amorphous organosilica (SiCOH) with a quarter of its siloxane linkages replaced by Si-CH₂-Si (represented by Si₃₂C₁₆O₄₈H₃₂), reaction Si-C + CH3OH → Si-OCH3 + H-C of one molecule with one Si-C bond, site selected for a low-lying product state, Si–C distance 1.84 Å, first shell of 3 O and 1 C for the attacked Si, 2 H and 2 Si for the leaving C, Si–C–neighbor angles 106°, 111°, 117° by rev-vdW-DF2 on r2SCAN+rVV10 geometries (remark: barely checked against measurements; the glass is a bond-switching model; probably about 0.2 eV too low, to judge by coupled cluster on molecules) -> TS energy (relative to the isolated molecule and bare glass) 1.63 eV, Ea (from the molecule's lowest state next to the bond) 2.27 eV